Simulation summary

According to PBEsol, Cu5In in C2/m has an average Cu-site bond length (12 nearest neighbors) of 2.629 Å. At the r²SCAN level, Cu2GaAl in C2/m shows an average Cu-site bond length (12 nearest neighbors) of 2.668 Å.